| compound | space group | functional | remark | formation energy [eV/atom] | expt. |
|---|---|---|---|---|---|
| NaNbO3 | Pm | SevenNet-0 (machine-learned potential) | doubtful | -2.4 | NaNbO3 (Pbcm): formation enthalpy -1315.9 kJ/mol (298 K) |
| orthorhombic CuCo | Imma | PET-OMat-S (machine-learned potential) | - | 0.2 | - |